Calculated properties

Formula  System  Method  Remark  Result
N2O adsorbed on the clean anatase TiO2(101) surface  coverage 0.86 per nm², intact  r2SCAN+rVV10  -  sum of the net atomic Bader charges over the adsorbate 0.00 e; E_vac(after adsorption) − E_vac(before adsorption) -0.26 eV
Ti(NH3)CpCl2 adsorbed on N/Ti-terminated TiN(100)  -  rev-vdW-DF2  some starts fell apart, so it may be short-lived  Bader net charge Q_ads -0.28 e; work-function difference between the surface with and without the adsorbate, one adsorbate per 1.07 nm² -0.12 eV; highest harmonic vibrational frequency of the adsorbate 3417 1/cm
CH3NHCH2 adsorbed on the (111) facet of CoSi2 with Si as the terminating layer  -  rev-vdW-DF2  -  Bader net charge Q_ads -0.37 e; work-function difference between the surface with and without the adsorbate, one adsorbate per 1.12 nm² -1.00 eV; highest harmonic vibrational frequency of the adsorbate 3277 1/cm
CH3N(C)CH3 adsorbed on Al/Ni-terminated NiAl(110)  -  rev-vdW-DF2  -  Bader net charge Q_ads -0.68 e; work-function difference between the surface with and without the adsorbate, one adsorbate per 0.94 nm² -1.04 eV; highest harmonic vibrational frequency of the adsorbate 3033 1/cm
acetylacetone (enol) adsorbed on hydroxylated rutile SnO2(110), with 4.7 terminal OH and 4.7 bridging OH per nm²  coverage 0.78 per nm², intact  r2SCAN+rVV10  -  sum of the net atomic Bader charges over the adsorbate 0.03 e; E_vac(after adsorption) − E_vac(before adsorption) -0.37 eV
CH2C adsorbed on Rh(211)  -  rev-vdW-DF2  -  Bader net charge Q_ads -0.38 e; work-function difference between the surface with and without the adsorbate, one adsorbate per 1.07 nm² -0.22 eV; highest harmonic vibrational frequency of the adsorbate 2943 1/cm
adsorption of NH2 on bare hexagonal La2O3(0001)  coverage 0.83 per nm², intact  r2SCAN+rVV10  -  sum of the net atomic Bader charges over the adsorbate -0.11 e; E_vac(after adsorption) − E_vac(before adsorption) -0.20 eV; absolute value of the Hirshfeld magnetic moment on the adsorbate 0.79 Bohr magnetons
tBuOH adsorbed on bare NiSi(010), in the setting Pnma, whose b is the shortest axis  coverage 0.89 per nm², intact  r2SCAN+rVV10  the thin slab distorts; the surface is metastable, as it has a lower form  sum of the net atomic Bader charges over the adsorbate -0.15 e; ΔWF on adsorption -1.13 eV
MoO(N(CH3)2)* on Mo(111)  -  rev-vdW-DF2  -  Bader net charge Q_ads -0.98 e; work-function difference between the surface with and without the adsorbate, one adsorbate per 1.2 nm² -0.41 eV; highest harmonic vibrational frequency of the adsorbate 2985 1/cm
amorphous SiO2 bearing 4.1 OH per nm², with adsorbed NH3  coverage 0.69 per nm², intact  r2SCAN+rVV10  one small patch, and a learned potential made the glass; the surface is metastable, as it has a lower form  sum of the net atomic Bader charges over the adsorbate 0.09 e; E_vac(after adsorption) − E_vac(before adsorption) -0.04 eV
HCl/bixbyite-In2O3(111) (clean surface)  coverage 0.56 per nm², intact  r2SCAN+rVV10  at best metastable, as a reacted form is lower in r2SCAN+rVV10  sum of the net atomic Bader charges over the adsorbate 0.02 e; E_vac(after adsorption) − E_vac(before adsorption) -0.16 eV
NH2 adsorption on Si(100)-2×1 with a single Cl on each atom of every dimer  coverage 0.85 per nm², intact  r2SCAN+rVV10  at best metastable, as a reacted form is lower in r2SCAN+rVV10; a bond of the surface opens; some Bader basins are ill defined  sum of the net atomic Bader charges over the adsorbate -0.76 e
Mo(CO)3 adsorbed on the Si-terminated (10-11) surface of hexagonal MoSi2  -  rev-vdW-DF2  -  Bader net charge Q_ads 0.00 e; work-function difference between the surface with and without the adsorbate, one adsorbate per 1.07 nm² 0.46 eV; highest harmonic vibrational frequency of the adsorbate 1994 1/cm
TiCl4 adsorbed on bare cubic TaN(100), distorted  coverage 0.65 per nm², intact  r2SCAN+rVV10  the thin slab distorts; the surface is metastable, as it has a lower form  sum of the net atomic Bader charges over the adsorbate -1.10 e; ΔWF on adsorption 0.52 eV
Al(CH2CHCH2)(N(CH3)2) adsorbed on Al/Ir-terminated IrAl(110)  -  rev-vdW-DF2  -  Bader net charge Q_ads 0.43 e; work-function difference between the surface with and without the adsorbate, one adsorbate per 1.02 nm² -1.18 eV; highest harmonic vibrational frequency of the adsorbate 3077 1/cm
SiF4 on the fully Si–H terminated 4H-SiC(0001) surface  coverage 1.02 per nm², intact  r2SCAN+rVV10  -  sum of the net atomic Bader charges over the adsorbate -0.03 e; E_vac(after adsorption) − E_vac(before adsorption) 0.03 eV